1. orthorhombic FeCoB$_2$ [Imm2]: OFR2 calculated E$_g$ 0.00 eV
2. orthorhombic aluminum tetraoxycarbide [Cmc2$_1$], under uniaxial strain of +1.5% in the [001] direction: r2SCAN calculated E$_g$ 4.26 eV
3. AgBiSeF2 [Cmcm]: PBE0+SOC calculated E$_g$ 3.26 eV
4. RbGeSbBr6 [P312], +2% uniaxial strain along [0001]: LDA calculated E$_g$ 2.51 eV
5. cubic Ag$_6$SbAsO$_8$ [P23]: HISS (remark: doubtful) calculated E$_g$ 1.88 eV
6. trigonal InBNP [P3m1]: PBEsol0 calculated E$_g$ 1.42 eV
7. hexagonal YScPt$_4$Al$_2$ [P$\bar{6}$m2]: WC calculated E$_g$ 0.00 eV
8. triclinic LaYO$_4$ [P1], +4.5% (010) biaxial strain: r²SCAN+rVV10 calculated E$_g$ 2.77 eV
9. Y4ZnAl3 [P4/mmm]: rSCAN calculated E$_g$ 0.00 eV
10. tetragonal Cs$_2$TaOCl$_5$ [I4mm]: r2SCAN calculated E$_g$ 3.15 eV
11. tetragonal CsMgSb [P4/nmm]: PBEsol calculated E$_g$ 0.75 eV
12. cubic Zr$_4$C$_3$O [Pm$\bar{3}$m]: r2SCAN calculated E$_g$ 0.00 eV
13. tetragonal Pt$_2$Cu$_5$Ni [I4/mmm]: HSEsol calculated E$_g$ 0.00 eV
14. Cu2ZnSnS4 [I-4], +2% uniaxial strain along [001]: HSE06 calculated E$_g$ 1.44 eV
15. tetragonal Hf$_5$CN$_4$ [I4/m], under 6 GPa: HSE06 calculated E$_g$ 0.00 eV
16. orthorhombic carbon diselenide [Cmce], under 4.5 GPa: SCAN+rVV10 calculated E$_g$ 1.15 eV